Relaxed structures from a DFT study of N on Si's site near the interface of SiO2 on the polar faces of 4H-SiC

They can include metastable forms and reference structures, such as a clean host or a free molecule. Learned potentials proposed many of the starting structures, and made any amorphous part.

A periodic cell (C91H8NO63Si119, charge -2, net moment 1 μB), relaxed in r2SCAN:
282
Lattice="11.0972 0 0 -0.4268 11.089 0 -0.8096 0.6209 25.9901" pbc="T T T"
C 4.03 4.678 0.525
C 4.906 1.659 0.685
C 0.927 5.332 0.68
C 3.187 7.656 0.663
C 8.295 9.22 0.701
C 10.843 0.218 0.784
C 7.922 1.132 0.765
C 1.859 2.433 0.789
C 9.95 3.17 0.835
C 6.965 3.917 0.847
C 0.141 8.402 0.784
C 5.301 9.854 0.81
C 2.296 10.597 0.771
C 6.325 6.869 0.906
Si 10.564 6.642 0.967
Si 3.596 2.935 1.247
Si 2.695 5.896 1.179
N 8.8 6.12 1.188
Si 1.855 8.843 1.35
Si 7.055 10.358 1.26
Si 1.437 0.713 1.39
Si 6.558 2.211 1.394
Si 0.565 3.647 1.39
Si 5.702 5.156 1.369
Si 4.932 8.11 1.38
Si 9.919 9.579 1.369
Si 4.013 11.059 1.378
Si 9.596 1.445 1.505
Si 8.63 4.411 1.468
C 7.689 6.859 1.692
C 2.708 5.866 3.134
C 3.579 2.916 3.185
C -0.29 6.585 3.164
C 7.783 7.289 3.168
C 1.864 8.826 3.239
C 6.996 10.341 3.208
C 1.433 0.692 3.277
C 9.561 1.412 3.349
C 6.547 2.163 3.281
C 0.577 3.638 3.275
C 8.669 4.341 3.334
C 5.662 5.112 3.26
C 4.837 8.097 3.253
C 9.96 9.553 3.263
C 3.995 11.051 3.263
Si 2.295 4.151 3.818
Si 4.396 6.361 3.838
Si 1.395 7.078 3.783
Si 9.535 7.794 3.786
Si 6.567 8.584 3.807
Si 6.135 0.436 3.871
Si 3.144 1.194 3.861
Si 0.17 1.923 3.918
Si 8.256 2.637 3.922
Si 5.26 3.395 3.872
Si 10.394 4.898 3.851
Si 7.379 5.595 3.885
Si 3.56 9.32 3.868
Si 0.571 10.041 3.868
Si 8.689 10.765 3.892
C 2.305 4.139 5.744
C 1.442 7.085 5.726
C 9.532 7.813 5.73
C 6.562 8.57 5.732
C 6.13 0.423 5.775
C 3.146 1.185 5.776
C 0.163 1.912 5.806
C 8.256 2.632 5.808
C 5.271 3.386 5.777
C 10.402 4.865 5.766
C 7.396 5.598 5.785
C 4.411 6.357 5.75
C 3.567 9.316 5.773
C 0.583 10.042 5.779
C 8.688 10.769 5.788
Si -0.265 6.594 6.34
Si 1.441 0.678 6.399
Si 9.543 1.402 6.392
Si 6.546 2.142 6.392
Si 3.57 2.905 6.393
Si 0.596 3.648 6.371
Si 8.693 4.369 6.373
Si 5.687 5.121 6.373
Si 2.712 5.864 6.37
Si 7.831 7.335 6.351
Si 4.853 8.08 6.363
Si 1.863 8.803 6.373
Si 9.967 9.531 6.372
Si 6.983 10.283 6.388
Si 3.998 11.035 6.393
C -0.25 6.596 8.243
C 7.831 7.343 8.246
C 1.445 0.68 8.303
C 9.547 1.4 8.275
C 6.547 2.136 8.283
C 3.576 2.897 8.302
C 0.609 3.641 8.267
C 8.7 4.366 8.267
C 5.69 5.122 8.265
C 2.721 5.856 8.286
C 4.856 8.077 8.274
C 1.872 8.806 8.283
C 9.978 9.541 8.281
C 6.983 10.288 8.296
C 4 11.031 8.301
Si 6.961 3.869 8.845
Si 9.131 6.125 8.827
Si 7.843 0.926 8.92
Si 4.848 1.662 8.945
Si 1.873 2.413 8.926
Si 10.008 3.117 8.856
Si 3.996 4.622 8.921
Si 1.016 5.361 8.905
Si 6.134 6.844 8.889
Si 3.156 7.578 8.912
Si 0.164 8.309 8.896
Si 8.267 9.054 8.901
Si 5.278 9.795 8.923
Si 2.298 10.531 8.915
Si -0.696 11.271 8.907
C 10.024 3.103 10.727
C 6.958 3.858 10.704
C 9.135 6.129 10.687
C 7.851 0.93 10.84
C 1.878 2.418 10.843
C 4.008 4.62 10.838
C 1.022 5.354 10.829
C 6.139 6.84 10.797
C 3.166 7.578 10.831
C 0.167 8.304 10.801
C 8.271 9.053 10.808
C 5.284 9.794 10.837
C 2.3 10.533 10.815
C -0.695 11.28 10.811
C 4.851 1.66 10.883
Si 8.706 4.364 11.111
Si 1.445 0.683 11.416
Si 5.743 5.103 11.396
Si -0.284 6.571 11.403
Si 7.856 7.309 11.395
Si 1.87 8.808 11.425
Si 9.988 9.55 11.405
Si 6.997 10.286 11.446
Si 9.562 1.432 11.459
Si 6.579 2.173 11.458
Si 3.573 2.911 11.505
Si 0.577 3.632 11.463
Si 2.736 5.855 11.46
Si 4.875 8.07 11.467
Si 3.996 11.007 11.485
C 8.716 4.347 12.84
C 1.456 0.684 13.28
C 5.792 5.088 13.283
C -0.307 6.542 13.314
C 7.879 7.278 13.299
C 1.858 8.804 13.309
C 9.995 9.565 13.282
C 7.003 10.283 13.339
C 6.598 2.183 13.399
C 0.543 3.635 13.428
C 2.76 5.868 13.375
C 4.898 8.063 13.418
C 4.001 10.988 13.415
C 9.563 1.459 13.451
C 3.561 2.929 13.476
Si 7.613 5.446 13.811
Si 8.334 2.887 13.897
Si 10.172 4.801 13.867
Si 4.533 6.308 13.933
Si 1.398 7.081 13.911
Si 9.574 7.821 13.862
Si 0.597 10.052 13.898
Si 8.709 10.782 13.947
Si 6.155 0.43 13.97
Si 3.144 1.155 13.97
Si 0.206 1.882 14.006
Si 5.327 3.42 13.974
Si 6.642 8.533 13.977
Si 3.538 9.224 14.043
Si 2.228 4.203 14.053
C 8.695 4.416 15.166
H 1.239 7.154 15.359
O 9.519 7.948 15.497
O 0.656 10.218 15.549
O 6.083 0.411 15.589
O 2.947 1.034 15.605
O 5.498 3.634 15.609
O 4.782 6.178 15.566
O 6.969 8.566 15.615
O 8.715 10.52 15.584
O 0.419 1.667 15.67
O 1.992 4.485 15.676
O 3.324 8.95 15.667
Si 1.522 0.551 16.233
Si 8.468 9.007 16.151
H 8.675 4.454 16.252
Si 5.187 4.93 16.531
Si 6.249 0.721 17.149
H 10.41 1.751 17.097
Si 2.4 5.141 17.109
O 2.436 6.758 17.109
Si 3.089 8.248 17.125
O 7.474 1.752 17.338
O 3.885 4.591 17.426
O 4.905 1.437 17.712
O 6.286 5.296 17.653
O 8.744 8.948 17.719
O 4.557 8.163 17.791
O 1.228 11.507 17.83
O 6.096 10.383 17.879
O 10.039 1.518 17.96
O 2.113 9.116 18.082
O 1.507 4.575 18.331
Si 8.631 2.135 18.406
O 8.735 3.763 18.5
O 8.96 6.47 18.71
Si 5.585 9.05 18.658
Si 1.487 10.336 18.949
Si 8.404 7.978 18.966
Si 4.578 2.197 19.108
O 6.789 8.057 19.082
O 3.011 2.562 19.199
Si 5.908 5.028 19.252
O 5.505 3.471 19.371
Si 8.732 5.053 19.486
Si 1.925 3.667 19.63
O 0.066 10.02 19.631
H 4.865 5.921 19.742
O 8.206 1.45 19.806
O 4.834 9.543 19.983
O 7.254 5.198 20.135
O 0.574 2.963 20.174
O 2.509 10.691 20.173
O 4.999 1.153 20.251
O 9.084 8.571 20.289
O 9.848 4.828 20.617
Si 4.066 10.774 20.678
O 2.554 4.575 20.835
Si -0.961 9.672 20.838
Si 8.708 1.154 21.319
Si -0.445 3.586 21.292
O 9.284 10.959 21.325
O 1.32 6.715 21.642
O 9.601 2.453 21.738
O -0.104 8.991 22.029
Si 1.8 5.234 22.128
O 7.366 0.947 22.215
O 4.521 10.702 22.217
O 0.529 4.226 22.433
Si 0.414 7.601 22.672
O -0.83 6.61 22.982
Si 5.648 11.509 23.1
O 2.672 5.474 23.458
O 5.244 1.546 23.877
O 1.341 7.872 23.974
O 8.848 4.637 24.173
O 6.172 10.555 24.248
O 4.227 3.728 24.296
O 8.726 10.491 24.304
O -0.002 11.388 24.336
O 2.664 1.615 24.376
O 9.737 2.166 24.359
Si 9.861 5.942 24.402
O 5.133 6.055 24.424
O 6.848 8.207 24.405
O 2.362 10.137 24.351
O 4.094 8.278 24.471
Si 3.746 5.204 24.66
Si 4.114 2.223 24.798
Si 2.536 8.594 24.819
Si 10.041 0.65 24.914
Si 7.389 9.711 24.93
Si 1.496 11.368 24.923
Si 5.49 7.545 25.001
Si 8.771 3.265 25.093
O 0.11 5.467 25.247
O 7.417 2.261 25.344
O 9.36 7.171 25.264
H 0.967 3.062 25.684
H 6.207 4.523 25.746
H -0.655 9.138 25.683
H 4.463 10.466 25.707

A periodic cell (C91H8NO63Si119, charge -2, net moment 1 μB), relaxed in r2SCAN:
282
Lattice="11.0972 0 0 -0.4268 11.089 0 -0.8096 0.6209 25.9901" pbc="T T T"
C 4.074 4.693 0.526
C 0.987 5.282 0.603
C 3.135 7.657 0.642
C 7.923 1.082 0.75
C 4.903 1.662 0.688
C 10.785 0.12 0.816
C 1.859 2.401 0.788
C 9.981 3.063 0.837
C 7.02 3.926 0.839
Si 10.63 6.558 0.76
C 0.127 8.357 0.785
C 5.247 9.866 0.811
C 2.27 10.581 0.776
C 6.266 7.008 0.862
C 8.14 8.916 0.858
N 9.122 5.927 1.045
Si 2.706 5.882 1.161
Si 3.601 2.94 1.253
Si 5.776 5.204 1.345
Si 6.976 10.358 1.304
Si 1.411 0.683 1.404
Si 6.569 2.221 1.383
Si 0.567 3.628 1.373
Si 8.733 4.401 1.434
Si 4.836 8.138 1.374
Si 1.825 8.826 1.361
Si 9.912 9.479 1.431
Si 3.978 11.078 1.391
Si 9.592 1.398 1.521
C 7.472 7.697 1.575
C 2.707 5.878 3.124
C 7.767 7.417 3.085
C 3.582 2.936 3.183
C 5.684 5.152 3.226
C 1.853 8.837 3.247
C 6.974 10.368 3.222
C 1.422 0.7 3.284
C 6.547 2.184 3.27
C 0.578 3.649 3.262
C 8.682 4.354 3.319
C -0.267 6.605 3.257
C 4.809 8.122 3.251
C 9.95 9.557 3.292
C 3.98 11.071 3.27
C 9.551 1.416 3.359
Si 2.29 4.168 3.813
Si 10.401 4.924 3.842
Si 7.416 5.655 3.793
Si 4.392 6.382 3.824
Si 1.393 7.088 3.807
Si 9.542 7.791 3.789
Si 6.531 8.622 3.83
Si 6.117 0.472 3.879
Si 3.135 1.217 3.866
Si 0.162 1.941 3.917
Si 8.254 2.667 3.918
Si 5.272 3.428 3.853
Si 3.54 9.339 3.88
Si 0.567 10.049 3.885
Si 8.677 10.781 3.91
C 2.302 4.16 5.741
C 7.404 5.651 5.724
C 4.409 6.379 5.739
C 1.456 7.107 5.748
C 9.518 7.836 5.737
C 6.54 8.604 5.748
C 6.12 0.451 5.778
C 3.139 1.208 5.777
C 0.157 1.929 5.805
C 8.25 2.654 5.804
C 5.273 3.416 5.762
C 10.404 4.874 5.766
C 3.558 9.34 5.78
C 0.576 10.058 5.788
C 8.676 10.787 5.798
Si 8.692 4.401 6.348
Si 5.697 5.154 6.345
Si -0.266 6.61 6.327
Si 7.823 7.367 6.349
Si 1.435 0.698 6.402
Si 9.536 1.425 6.391
Si 6.543 2.17 6.389
Si 3.57 2.931 6.386
Si 0.592 3.666 6.371
Si 2.715 5.883 6.374
Si 4.84 8.101 6.369
Si 1.86 8.819 6.387
Si 9.958 9.547 6.379
Si 6.969 10.309 6.399
Si 3.99 11.058 6.397
C 5.694 5.143 8.247
C -0.253 6.614 8.239
C 7.824 7.362 8.244
C 1.441 0.699 8.305
C 9.542 1.419 8.274
C 6.542 2.156 8.28
C 3.576 2.915 8.298
C 0.608 3.657 8.266
C 8.692 4.39 8.252
C 2.723 5.871 8.289
C 4.848 8.094 8.278
C 1.868 8.826 8.293
C 9.973 9.56 8.286
C 6.976 10.309 8.303
C 3.995 11.05 8.304
Si 10.002 3.138 8.848
Si 6.959 3.89 8.838
Si 9.128 6.144 8.82
Si 7.839 0.946 8.92
Si 4.845 1.681 8.944
Si 1.871 2.431 8.925
Si 3.999 4.64 8.914
Si 1.013 5.378 8.902
Si 6.13 6.861 8.886
Si 3.15 7.594 8.917
Si 0.159 8.325 8.897
Si 8.262 9.072 8.902
Si 5.272 9.812 8.926
Si 2.293 10.549 8.921
Si -0.701 11.29 8.909
C 10.02 3.119 10.722
C 6.955 3.873 10.7
C 9.132 6.143 10.682
C 7.848 0.946 10.841
C 1.877 2.433 10.844
C 4.009 4.634 10.834
C 1.02 5.367 10.828
C 6.135 6.854 10.796
C 3.162 7.592 10.834
C 0.163 8.319 10.802
C 8.267 9.068 10.807
C 5.279 9.807 10.84
C 2.296 10.548 10.82
C -0.698 11.296 10.813
C 4.849 1.674 10.883
Si 8.703 4.379 11.109
Si 1.442 0.698 11.419
Si 5.741 5.116 11.395
Si -0.287 6.584 11.4
Si 7.853 7.321 11.39
Si 1.866 8.821 11.427
Si 9.985 9.564 11.404
Si 6.994 10.3 11.445
Si 9.559 1.448 11.459
Si 6.576 2.188 11.457
Si 3.572 2.925 11.503
Si 0.573 3.646 11.46
Si 2.734 5.867 11.458
Si 4.872 8.082 11.468
Si 3.992 11.02 11.487
C 8.714 4.357 12.838
C 1.453 0.696 13.284
C 5.79 5.097 13.283
C -0.309 6.551 13.31
C 7.877 7.288 13.294
C 1.855 8.814 13.312
C 9.993 9.576 13.283
C 7.001 10.292 13.338
C 6.595 2.192 13.399
C 0.54 3.644 13.429
C 2.759 5.877 13.374
C 4.895 8.072 13.42
C 3.998 10.998 13.419
C 9.56 1.469 13.456
C 3.559 2.939 13.474
Si 7.611 5.457 13.809
Si 8.331 2.897 13.896
Si 10.17 4.812 13.864
Si 4.531 6.316 13.934
Si 1.395 7.089 13.909
Si 9.573 7.83 13.855
Si 0.595 10.062 13.9
Si 8.706 10.791 13.95
Si 6.154 0.438 13.968
Si 3.142 1.165 13.973
Si 0.203 1.891 14.013
Si 5.324 3.429 13.973
Si 6.639 8.541 13.972
Si 3.536 9.231 14.047
Si 2.227 4.211 14.05
C 8.692 4.427 15.164
H 1.236 7.158 15.358
O 9.52 7.95 15.49
O 6.087 0.407 15.588
O 2.946 1.045 15.609
O 5.494 3.636 15.61
O 4.781 6.181 15.568
O 6.968 8.566 15.61
O 0.657 10.224 15.552
O 8.711 10.52 15.587
O 0.417 1.67 15.681
O 1.997 4.484 15.675
O 3.323 8.948 15.673
Si 8.466 9.005 16.147
Si 1.525 0.555 16.239
H 8.671 4.465 16.25
Si 5.187 4.932 16.532
H 10.405 1.711 17.127
Si 2.4 5.134 17.11
O 2.423 6.752 17.111
Si 3.084 8.239 17.128
Si 6.256 0.684 17.152
O 7.475 1.717 17.361
O 3.888 4.597 17.431
O 4.911 1.376 17.736
O 6.292 5.285 17.655
O 8.743 8.923 17.713
O 4.549 8.14 17.799
O 1.236 11.498 17.837
O 6.113 10.339 17.864
O 10.034 1.466 17.987
O 2.113 9.106 18.089
O 1.511 4.549 18.326
Si 8.629 2.094 18.43
O 8.733 3.722 18.501
O 8.969 6.438 18.709
Si 5.592 9.019 18.654
Si 8.407 7.945 18.953
Si 1.497 10.329 18.96
Si 4.591 2.162 19.118
O 6.791 8.016 19.073
O 3.024 2.527 19.179
Si 5.918 5 19.251
O 5.518 3.441 19.358
Si 8.743 5.017 19.482
Si 1.94 3.631 19.613
O 0.074 10.022 19.646
O 8.204 1.413 19.837
H 4.876 5.886 19.756
O 4.859 9.531 19.982
O 7.266 5.165 20.135
O 0.592 2.917 20.153
O 2.529 10.667 20.186
O 5.003 1.141 20.291
O 9.082 8.553 20.272
O 9.866 4.776 20.6
Si 4.088 10.749 20.696
O 2.585 4.527 20.819
Si -0.959 9.64 20.836
Si 8.72 1.117 21.347
Si -0.42 3.54 21.276
O 9.284 10.913 21.365
O 1.375 6.681 21.606
O 9.627 2.413 21.744
O -0.112 8.928 22.013
Si 1.828 5.193 22.105
O 4.568 10.649 22.233
O 7.395 0.897 22.277
O 0.568 4.17 22.407
Si 0.417 7.53 22.626
O -0.786 6.465 22.855
Si 5.659 11.469 23.144
O 2.68 5.438 23.447
O 5.221 1.496 23.895
O 1.312 7.82 23.948
O 8.86 4.595 24.178
O 4.229 3.701 24.292
Si 9.902 5.893 24.321
O 2.308 10.117 24.331
O 6.163 10.538 24.342
O 2.639 1.594 24.386
O 9.704 2.091 24.364
O 5.115 6.04 24.429
O 6.802 8.149 24.374
O 4.031 8.262 24.401
O -0.046 11.336 24.356
O 8.667 10.409 24.478
Si 3.739 5.175 24.66
Si 4.095 2.201 24.805
Si 2.479 8.573 24.791
Si 1.463 11.348 24.928
Si 10.013 0.602 24.961
O 9.543 7.27 25.04
Si 5.407 7.545 24.969
Si 7.33 9.591 24.969
Si 8.773 3.225 25.105
O 0.141 5.384 25.175
O 7.399 2.222 25.343
H 0.969 3.036 25.683
H 6.259 4.544 25.738
H -0.652 9.181 25.697
H 4.405 10.493 25.709

A periodic cell (C91H8NO63Si119, charge -3), relaxed in r2SCAN:
282
Lattice="11.0972 0 0 -0.4268 11.089 0 -0.8096 0.6209 25.9901" pbc="T T T"
C 4.04 4.681 0.508
C 3.174 7.653 0.642
C 7.938 1.068 0.737
C 4.906 1.657 0.669
C 0.939 5.313 0.659
C 10.788 0.171 0.801
C 1.845 2.415 0.775
C 9.933 3.19 0.821
C 6.985 3.925 0.816
C 6.32 6.929 0.841
C 0.158 8.393 0.779
C 8.222 8.84 0.827
C 5.28 9.845 0.803
C 2.288 10.594 0.765
Si 10.601 6.634 0.957
N 8.81 6.235 1.139
Si 3.596 2.931 1.249
Si 2.701 5.891 1.175
Si 5.72 5.177 1.347
Si 7.021 10.295 1.302
Si 1.422 0.696 1.403
Si 6.567 2.201 1.373
Si 0.56 3.637 1.388
Si 8.625 4.507 1.442
Si 4.897 8.109 1.374
Si 1.865 8.844 1.355
Si 9.938 9.519 1.421
Si 4.004 11.069 1.382
Si 9.586 1.456 1.515
C 7.803 7.301 1.48
C 2.712 5.87 3.118
C -0.284 6.598 3.14
C 7.794 7.374 3.106
C 3.581 2.926 3.173
C 5.678 5.137 3.225
C 4.833 8.107 3.24
C 1.868 8.832 3.232
C 6.997 10.346 3.205
C 1.431 0.695 3.274
C 9.558 1.43 3.344
C 6.554 2.177 3.251
C 0.577 3.644 3.261
C 8.676 4.379 3.296
C 9.963 9.559 3.279
C 3.995 11.063 3.254
Si 2.293 4.156 3.82
Si 10.403 4.913 3.844
Si 7.394 5.644 3.845
Si 4.396 6.371 3.83
Si 1.401 7.081 3.788
Si 9.544 7.8 3.805
Si 6.551 8.602 3.827
Si 6.133 0.454 3.872
Si 3.144 1.205 3.866
Si 0.17 1.933 3.919
Si 8.255 2.666 3.91
Si 5.269 3.411 3.853
Si 3.561 9.329 3.875
Si 0.582 10.047 3.884
Si 8.689 10.785 3.904
C 2.303 4.139 5.732
C 10.401 4.871 5.748
C 7.398 5.629 5.738
C 4.406 6.36 5.734
C 1.439 7.087 5.714
C 9.531 7.816 5.727
C 6.554 8.579 5.732
C 6.128 0.433 5.762
C 3.145 1.187 5.768
C 0.16 1.915 5.798
C 8.254 2.648 5.785
C 5.272 3.395 5.755
C 3.565 9.316 5.765
C 0.583 10.045 5.776
C 8.683 10.775 5.784
Si 1.442 0.685 6.407
Si 9.539 1.415 6.395
Si 6.549 2.155 6.392
Si 3.571 2.911 6.391
Si 0.596 3.654 6.375
Si 8.689 4.387 6.358
Si 5.691 5.133 6.362
Si 2.707 5.866 6.369
Si -0.262 6.596 6.35
Si 7.829 7.348 6.359
Si 4.847 8.084 6.372
Si 1.863 8.804 6.378
Si 9.968 9.538 6.381
Si 6.975 10.294 6.397
Si 3.997 11.038 6.395
C 8.697 4.382 8.244
C 5.698 5.135 8.249
C -0.248 6.606 8.24
C 7.834 7.354 8.242
C 1.448 0.69 8.297
C 9.545 1.415 8.27
C 6.549 2.147 8.275
C 3.58 2.91 8.292
C 0.609 3.65 8.26
C 2.723 5.865 8.275
C 4.857 8.086 8.271
C 1.876 8.813 8.277
C 9.978 9.554 8.273
C 6.983 10.299 8.292
C 4.002 11.042 8.292
Si 6.968 3.882 8.847
Si 9.133 6.132 8.836
Si 7.845 0.938 8.927
Si 4.85 1.672 8.948
Si 1.878 2.424 8.927
Si 10.004 3.136 8.862
Si 4.003 4.637 8.919
Si 1.018 5.371 8.909
Si 6.137 6.855 8.895
Si 3.158 7.586 8.916
Si 0.167 8.324 8.899
Si 8.269 9.069 8.906
Si 5.279 9.806 8.925
Si 2.3 10.542 8.919
Si -0.695 11.283 8.91
C 10.024 3.127 10.727
C 6.972 3.878 10.704
C 9.14 6.139 10.691
C 7.859 0.95 10.843
C 1.889 2.436 10.834
C 4.015 4.639 10.825
C 1.029 5.369 10.826
C 6.149 6.855 10.796
C 3.171 7.594 10.829
C 0.177 8.323 10.792
C 8.277 9.075 10.799
C 5.29 9.809 10.835
C 2.307 10.549 10.814
C -0.686 11.294 10.801
C 4.861 1.67 10.87
Si 8.712 4.381 11.147
Si 1.449 0.701 11.417
Si 5.752 5.109 11.406
Si -0.287 6.588 11.41
Si 7.871 7.324 11.403
Si 1.875 8.823 11.425
Si 9.994 9.563 11.403
Si 7.005 10.303 11.446
Si 9.579 1.453 11.467
Si 6.579 2.197 11.466
Si 3.588 2.924 11.5
Si 0.576 3.64 11.471
Si 2.742 5.866 11.456
Si 4.882 8.08 11.469
Si 4 11.022 11.482
C 8.715 4.352 12.879
C 1.462 0.683 13.281
C 5.792 5.088 13.287
C -0.305 6.549 13.307
C 7.883 7.286 13.298
C 1.861 8.803 13.312
C 9.999 9.578 13.281
C 7.006 10.288 13.343
C 9.57 1.466 13.445
C 6.597 2.188 13.401
C 0.546 3.637 13.426
C 2.76 5.869 13.371
C 4.901 8.064 13.42
C 4.006 10.99 13.415
C 3.559 2.93 13.467
Si 9.579 7.829 13.837
Si 8.336 2.877 13.943
Si 10.185 4.812 13.9
Si 7.608 5.461 13.854
Si 4.533 6.306 13.927
Si 1.393 7.078 13.909
Si 0.601 10.054 13.895
Si 8.714 10.795 13.944
Si 6.16 0.438 13.967
Si 3.147 1.159 13.96
Si 0.209 1.885 13.991
Si 5.325 3.421 13.952
Si 2.23 4.2 14.043
Si 6.647 8.533 13.972
Si 3.543 9.224 14.036
C 8.703 4.415 15.202
H 1.239 7.142 15.359
O 9.528 7.953 15.482
O 6.065 0.41 15.594
O 2.954 1.04 15.603
O 5.472 3.619 15.605
O 4.748 6.169 15.573
O 6.971 8.573 15.618
O 0.668 10.214 15.552
O 8.721 10.524 15.587
O 0.414 1.659 15.674
O 2.034 4.459 15.68
O 3.332 8.945 15.673
Si 8.476 9.005 16.132
Si 1.529 0.553 16.221
H 8.687 4.456 16.288
Si 5.184 4.919 16.517
Si 6.235 0.698 17.148
H 10.377 1.683 17.086
Si 2.414 5.127 17.104
O 2.429 6.746 17.128
Si 3.09 8.233 17.117
O 7.443 1.74 17.376
O 3.899 4.595 17.456
O 6.29 5.273 17.648
O 8.752 8.932 17.707
O 4.89 1.381 17.755
O 4.551 8.144 17.805
O 1.245 11.502 17.827
O 6.105 10.359 17.875
O 10.019 1.477 17.965
O 2.122 9.102 18.09
O 1.513 4.551 18.325
Si 8.619 2.103 18.418
O 8.734 3.727 18.531
Si 5.593 9.029 18.649
O 8.965 6.448 18.717
Si 8.411 7.961 18.945
Si 1.508 10.333 18.941
Si 4.579 2.17 19.134
O 6.797 8.036 19.079
O 3.01 2.531 19.224
Si 5.898 5.007 19.236
O 5.504 3.448 19.383
Si 8.719 5.034 19.489
Si 1.921 3.644 19.618
O 0.085 10.033 19.639
H 4.859 5.899 19.737
O 8.204 1.415 19.83
O 4.867 9.535 19.989
O 7.24 5.184 20.132
O 0.563 2.949 20.167
O 2.533 10.667 20.182
O 4.998 1.15 20.309
O 9.095 8.563 20.269
O 9.828 4.809 20.633
Si 4.09 10.751 20.695
O 2.548 4.548 20.833
Si -0.952 9.659 20.821
Si 8.714 1.124 21.335
Si -0.455 3.566 21.285
O 9.291 10.93 21.357
O 1.322 6.694 21.628
O 9.603 2.427 21.751
O -0.105 8.971 22.019
Si 1.788 5.207 22.115
O 4.569 10.643 22.237
O 7.396 0.891 22.274
O 0.518 4.204 22.429
Si 0.406 7.577 22.65
O -0.834 6.579 22.948
Si 5.666 11.458 23.143
O 2.646 5.445 23.454
O 5.235 1.488 23.902
O 1.316 7.852 23.964
O 8.856 4.621 24.155
O 4.22 3.699 24.266
O 6.813 8.137 24.34
O 2.335 10.128 24.331
O 6.187 10.527 24.339
O -0.034 11.35 24.349
O 2.641 1.601 24.362
O 9.73 2.134 24.373
Si 9.874 5.928 24.381
O 5.101 6.027 24.39
O 4.055 8.268 24.403
O 8.688 10.428 24.45
Si 3.722 5.169 24.646
Si 4.097 2.2 24.792
Si 2.505 8.585 24.798
Si 10.024 0.628 24.948
Si 5.424 7.521 24.946
Si 7.365 9.575 24.944
Si 1.476 11.356 24.921
Si 8.767 3.258 25.089
O 0.118 5.447 25.227
O 9.408 7.185 25.226
O 7.416 2.233 25.327
H 0.958 3.049 25.671
H 6.225 4.547 25.715
H -0.646 9.15 25.684
H 4.447 10.462 25.702
